Computed values

Hf0.5Zr0.5O2 in the tetragonal P42/nmc structure with Ba replacing 3.12% of the cations, charge-balanced by vacancies on 1.56% of the O sites, on a (111) polar-phase template at +1% epitaxial strain, in its own energetically favored orientation, one Zr16Hf15BaO63 quasirandom configuration
functional: r2SCAN+rVV10
remark: the tetragonal cell is distorted, and is tetragonal only on average
Z*(Ba), mean: 2.81 e
Z*(Hf), mean: 5.27 e
Z*(Zr), mean: 5.34 e
Z*(O), mean: -2.66 e

monoclinic (P21/c) HfO2 with Ba on 3.12% of the cation sites and compensating vacancies on 1.56% of the O sites, stress-free, one quasi-random Hf31BaO63 cell
functional: r2SCAN+rVV10
Z*(Ba), mean: 2.89 e
Z*(Hf), mean: 5.12 e
Z*(O), mean: -2.57 e

polar Pca2₁ phase of HfO2 with 3.12 cat.% Ba and compensating vacancies on 1.56% of O sites, (001) film, in-plane biaxial strain 0%, a single quasi-random Hf31BaO63 configuration
functional: r2SCAN+rVV10
Z*(Ba), mean: 2.86 e
Z*(Hf), mean: 5.18 e
Z*(O), mean: -2.60 e

Ba-doped monoclinic ZrO2 (P21/c) with Ba on 3.12% of cation sites and charge-compensating vacancies on 1.56% of O sites, on a (001) polar-phase template at 0% epitaxial strain, in its own energetically favored orientation, one Zr31BaO63 quasirandom configuration
functional: r2SCAN+rVV10
Z*(Ba), mean: 2.90 e
Z*(Zr), mean: 5.29 e
Z*(O), mean: -2.65 e

Ba-doped monoclinic HfO2 (P21/c) with Ba on 6.25% of cation sites and charge-compensating vacancies on 3.12% of O sites, on a (001) polar-phase template at +2% epitaxial strain, in its own energetically favored orientation, one Hf30Ba2O62 quasirandom configuration
functional: r2SCAN+rVV10
remark: the monoclinic phase is strongly distorted
Z*(Ba), mean: 2.85 e
Z*(Hf), mean: 5.10 e
Z*(O), mean: -2.56 e

Hf0.5Zr0.5O2 in the tetragonal P42/nmc structure with Ba replacing 9.38% of the cations, charge-balanced by vacancies on 4.69% of the O sites, σ = 0, single SQS configuration, Zr15Hf14Ba3O61
functional: r2SCAN+rVV10
remark: the tetragonal cell is distorted, and is tetragonal only on average
Z*(Ba), mean: 2.84 e
Z*(Hf), mean: 5.22 e
Z*(Zr), mean: 5.35 e
Z*(O), mean: -2.65 e

polar Pca2₁ phase of Hf0.5Zr0.5O2 with 6.25 cat.% Ba and compensating vacancies on 3.12% of O sites, (001) film, in-plane biaxial strain -2%, a single quasi-random Hf15Zr15Ba2O62 configuration
functional: r2SCAN+rVV10
Z*(Ba), mean: 2.87 e
Z*(Hf), mean: 5.21 e
Z*(Zr), mean: 5.28 e
Z*(O), mean: -2.63 e